Calculated properties

Within phonons alone in PBEsol, at 300 K, Cs3Ga8Sn (space group I-4m2) is found to have a mean free path of electrons at 300 K of 2.7 nm.
Re2Si (space group P63/mmc) was studied in phonons alone in PBEsol, at 300 K, where its mean free path of electrons at 300 K equals 2.4 nm.